DFT results

CLiN (Pnma, No. 62) was studied in r²SCAN+rVV10, where its bulk modulus equals 7 GPa.